First-principles data

According to mBEEF, SbBS (R-3m) has a DOS near EF (about ±0.2 eV) of 0.130 states/eV per atom.
At the DFT-HSE06 level, CaAu4As2 (R-3m) (on the lattice of CaAu4Sb2) shows a DOS near EF (about ±0.2 eV) of 0.094 states/eV per atom.
According to vdW-DF2, NiMo4Cr (No. 156) (lattice fixed to that of WMo4Ni) has a DOS near EF (about ±0.2 eV) of 1.169 states/eV per atom, a near-EF spin polarization of -8.46 % and a largest single-site spin moment (m_max) of 1.063 Bohr magnetons.
At the AM05 level, CoCu2Ba2O2Se2 (No. 139) shows a DOS near EF (about ±0.2 eV) of 0.421 states/eV per atom, a near-EF spin polarization of -57.53 % and a largest single-site spin moment (m_max) of 1.802 Bohr magnetons.
According to TPSS, AgCo4Pd (No. 216) has a DOS near EF (about ±0.2 eV) of 1.323 states/eV per atom, a near-EF spin polarization of -79.07 % and a largest single-site spin moment (m_max) of 1.809 Bohr magnetons.
At the optB88-vdW level, Zr2Hf2CN3 (No. 156) (-1.5% (0001) biaxial strain) shows a DOS near EF (about ±0.2 eV) of 0.265 states/eV per atom.
At the DFT (LDA) level, Pd3Co (No. 166) (at a pressure of 10 GPa) shows a DOS near EF (about ±0.2 eV) of 1.078 states/eV per atom, a mean carrier speed at the Fermi energy of 3.616 10⁵ m/s, a near-EF spin polarization of -38.22 %, a largest single-site spin moment (m_max) of 1.946 Bohr magnetons and a M_orb for the most magnetic atomic species of 0.110 Bohr magnetons. In experiments on Pd3Co (phase not stated) at ambient pressure, the ordered moment is 2 μB (for Co, neutron diffraction).
According to DFT-HSE06, Ga5CoU (No. 123) has a DOS near EF (about ±0.2 eV) of 0.299 states/eV per atom.